DFT results

At the r2SCAN+rVV10 level, bis(ethylcyclopentadienyl)ruthenium adsorbed on aminated m-HfO2(001) (3.8 μ-NH2 and 3.8 μ-OH per nm²) (1.06 nm² periodic slab model) (remark: crowded by its periodic images; the slab has a lower form) shows a change in the cell's dipole moment on adsorption (positive if its positive end points outward) of 0.03 e Å, a zero-point correction to the adsorption energy of 0.02 eV and a harmonic entropy of adsorption (250 °C, 1 bar) of -191 J/(mol K).